Computed values

formula, case, method, remark, result
freestanding (011)-oriented monoclinic ZrO2 (P21/c) thin film with a thickness of 7 cation layers, nothing adsorbed on either face, HSE06 on r²SCAN+rVV10 geometries, not checked against measurements, surface energy γ (mean of both faces) 1.62 J/m2; ΔE vs. bulk monoclinic (P21/c) 549.3 meV per cation; absolute vacuum-level difference between the two surfaces 0.41 eV
"substrate-free Hf0.5Zr0.5O2 film 2 cation layers thick, cut parallel to the (101) plane of the tetragonal P42/nmc crystal", "indexed with a = 3.6 Å, b = 3.6 Å, c = 5.2 Å, alternating Hf/Zr layers, no adsorbates", PBEsol on r²SCAN+rVV10 geometries, not checked against measurements, surface energy γ (mean of both faces) 1.16 J/m2; ΔE vs. bulk monoclinic (P21/c) 921.8 meV per cation; bulk energy of the parent phase with respect to monoclinic P21/c bulk 106.6 meV per cation; absolute vacuum-level difference between the two surfaces 0.04 eV
freestanding (001)-oriented monoclinic HfO2 (P21/c) thin film with a thickness of 4 cation layers, nothing adsorbed on either face, r²SCAN on r²SCAN+rVV10 geometries, not checked against measurements, surface energy γ (mean of both faces) 1.74 J/m2; ΔE vs. bulk monoclinic (P21/c) 716.2 meV per cation; absolute vacuum-level difference between the two surfaces 0.00 eV